First-principles data

Compound; Space group; Case; Theory; Remark; Result
Cd7S5SeTe; R3m; -; TM; -; DOS near EF (about ±0.4 eV) 0.102 states/eV per atom
P8Te9; R-3m; -; r²SCAN+D3(BJ); -; DOS near EF (about ±0.4 eV) 0.225 states/eV per atom
ReW3S7Te; P3m1; -; r2SCAN; doubtful; "DOS near EF (about ±0.4 eV) 0.279 states/eV per atom; degree of spin polarisation around EF 18.66 %; largest local magnetic moment (spin contribution) 0.536 Bohr magnetons"
PbFe3Te2; P63/mmc; -; rVV10; -; "DOS near EF (about ±0.4 eV) 0.811 states/eV per atom; degree of spin polarisation around EF -19.22 %; VRH shear modulus G 17.60 GPa; VRH-averaged elastic modulus E 46.65 GPa; second-order elastic constant C11 106.8 GPa; second-order elastic constant C12 77.36 GPa"
Ba4NiBiO8; Cmmm; +3% uniaxial strain along [001]; r2SCAN; -; "DOS near EF (about ±0.4 eV) 0.156 states/eV per atom; E_strained − E_unstrained 6.326 meV atom⁻¹; uniaxial normal stress (compression negative) 4.372 GPa"
In3S4; Fd-3m; -1% isotropic strain within the (001) plane; PBEsol; -; "DOS near EF (about ±0.4 eV) 0.326 states/eV per atom; mean in-plane stress (negative in compression) -0.479 GPa"
Mn2Pd3Ag4Au2; C2/m; no spin; SCAN+rVV10; -; DOS near EF (about ±0.4 eV) 1.050 states/eV per atom
MnPdLaGe2; I-4m2; collinear up-up-down state; PBEsol; -; "DOS near EF (about ±0.4 eV) 0.574 states/eV per atom; degree of spin polarisation around EF -1.53 %; largest local magnetic moment (spin contribution) 3.247 Bohr magnetons"